First-principles data

## α-Al2O3 (R-3c), Mg on Al's site next to a vacancy of O, charge +1, atom: Al with 5 O at 1.78 to 1.94 Å, 2.2 Å from the defect
r2SCAN results
ground-state Bader charge of Al: 2.47 e
Δq_Bader(Al) relative to the pristine bulk: -0.04 e